Simulation summary

Formula, System, Functional, Remark, Frozen-atom removal energy (to take neutral H far away with every atom frozen) [eV]
bare p(2×2) buckled-dimer (100) surface of silicon modified by adding 1.7 HF per square nanometer, "recoil ejection of H from the surface, 1.18 nm² slab at 0 K, H launched along the outward normal from 0.07 Å below the top atom, 1 bond to substrate Si", HSE06 on r2SCAN geometries, the same calculation in r2SCAN missed its lab check on differences between elements' cohesive energies, 3.47